Simulation summary

- orthorhombic Mn2Cu5Ni5 intermetallic in Pmc2_1, orthorhombic, periodic 2/2 multilayer: HISS electronic density of states near the Fermi level (within about 0.4 eV) 0.227 states/eV per atom, spin polarization ratio near the Fermi energy -2.37 %, largest local magnetic moment (spin contribution) 4.193 Bohr magnetons